DFT results

CuAsH4 [Cmmm], on the lattice of CuSbH4 | rev-vdW-DF2 | average nearest-neighbor distance: 1.882 Å | avg. NN distance at the As site (2 neighbors): 1.896 Å
Al12MoTaTi2 [P4/mmm], shear strain of +1.5% between the [110] and [001] directions | r2SCAN meta-GGA | average nearest-neighbor distance: 2.689 Å | shortest Ta–neighbor distance in the first coordination shell: 2.692 Å | longest Ta–X distance (X = first-shell neighbor): 2.884 Å
CuAuLa2Se4 [Pma2], -3.6% equibiaxial strain in (001), other strain components zero | DFT (PBEsol) | average nearest-neighbor distance: 2.575 Å | shortest Se–neighbor distance in the first coordination shell: 2.391 Å | longest Se–X distance (X = first-shell neighbor): 2.920 Å
LaNiLi [P-62m], -3.6% uniaxial strain along [0001], other dimensions held | DFT (PBE) | average nearest-neighbor distance: 2.766 Å | shortest La–neighbor distance in the first coordination shell: 2.947 Å | longest La–X distance (X = first-shell neighbor): 3.284 Å
cubic perovskite lanthanum aluminate, -3% strain along [001], no Poisson relaxation | DFT (PBEsol) | average nearest-neighbor distance: 2.009 Å | shortest La–neighbor distance in the first coordination shell: 2.624 Å | longest La–X distance (X = first-shell neighbor): 2.664 Å
SnSTe, sheet, biaxial in-plane strain ε = +0.5% | DFT (PBE) | average nearest-neighbor distance: 2.734 Å | out-of-plane distance between the outermost atoms: 10.47 Å | shortest Sn–neighbor distance in the first coordination shell: 2.611 Å | longest Sn–X distance (X = first-shell neighbor): 2.956 Å
GeSnO4 [Cmmm], on the lattice of HfSnO4 | DFT (PBE) | average nearest-neighbor distance: 2.054 Å | avg. NN distance at the Ge site (6 neighbors): 2.037 Å
V2Ti2HfN5 [Immm], shear strain of +4.5% between the [100] and [001] directions | DFT (PBEsol) | average nearest-neighbor distance: 2.042 Å | shortest N–neighbor distance in the first coordination shell: 2.014 Å | longest N–X distance (X = first-shell neighbor): 2.275 Å